* Pd4CuGaP (space group P4/mmm): PBEsol lowest q = 0 optical phonon frequency ν_opt (minus sign if imaginary) 87.60 1/cm, phonon-limited basal-plane resistivity at 300 K 13.04 μΩ-cm, ρ_ph(300 K) along c 9.786 μΩ-cm, electron-phonon coupling parameter 0.275, electron mean free path (EMFP) at 300 K 13.09 nm
* BSi₂As (space group I-42d): MACE-MPA-0 (machine-learned potential) lowest q = 0 optical phonon frequency ν_opt (minus sign if imaginary) 94.95 1/cm
* silver iodide (AgI) (space group Cmme): rVV10 lowest q = 0 optical phonon frequency ν_opt (minus sign if imaginary) -25.62 1/cm
* Al3P2As (space group I-4m2): PET-OMat-S (machine-learned potential) lowest q = 0 optical phonon frequency ν_opt (minus sign if imaginary) 103.2 1/cm, orientation-averaged phonon thermal conductivity at 300 K 44.69 W/m-K, κ_L perpendicular to c at 300 K 50.77 W/m-K, directionally averaged lattice thermal conductivity at 300 K without isotope scattering 44.69 W/m-K
* Rh2GeSb (space group Pmc21): PET-OMAD-S (machine-learned potential) lowest q = 0 optical phonon frequency ν_opt (minus sign if imaginary) 78.66 1/cm
* intermetallic Ti₃NbPd₂ (space group P4/mmm): r2SCAN lowest q = 0 optical phonon frequency ν_opt (minus sign if imaginary) 83.16 1/cm
* Li2HgSe (space group Fm-3m): PET-MAD-S 1.6 (machine-learned potential) lowest q = 0 optical phonon frequency ν_opt (minus sign if imaginary) -66.03 1/cm
* Ba2Pd (space group I4/mmm), on the lattice of Sr2Pd: MACE-MPA-0 (machine-learned potential) lowest q = 0 optical phonon frequency ν_opt (minus sign if imaginary) 42.36 1/cm
* W₃Hf₃Ge₂Si (space group P-62m), at the lattice parameters of Ti₃W₃Ge₂Si: HSE06 lowest q = 0 optical phonon frequency ν_opt (minus sign if imaginary) 98.89 1/cm
* intermetallic BaZnCd (space group C2/m): PET-OMat-S (machine-learned potential) lowest q = 0 optical phonon frequency ν_opt (minus sign if imaginary) 33.89 1/cm
* cadmium tin sulfide (Cd₃SnS₄) (space group P4/mmm): PET-OMAD-S (machine-learned potential) lowest q = 0 optical phonon frequency ν_opt (minus sign if imaginary) 41.94 1/cm
* intermetallic Y₂Pt₃Cu (space group R-3m): PBEsol lowest q = 0 optical phonon frequency ν_opt (minus sign if imaginary) 45.15 1/cm, phonon-limited basal-plane resistivity at 300 K 33.55 μΩ-cm, ρ_ph(300 K) along c 17.81 μΩ-cm, electron-phonon coupling parameter 0.325, electron mean free path (EMFP) at 300 K 5.946 nm